1. Cu2SbTeSe2(100) surface [Imm2]: r²SCAN work function 4.9 eV
2. MgBeBN [P-3m1], spin-orbit: if heavy: phonons alone in r²SCAN, at 300 K phonon contribution to the electrical resistivity at 300 K 45.27 uOhm cm, r2SCAN electron mean free path at 300 K, including any spin-orbit correction 10.3 nm
3. Li6SnGe [P4/mmm]: r²SCAN formation energy per atom -0.4 eV atom⁻¹
4. Ti5NbC6 [C2/m]: r²SCAN, for the best-conducting or the mean polarisation (remark: above a zero of ε1 at 1.02 eV that is too damped to count) lowest plasmon energy (best-conducting or mean polarization) 12.34 eV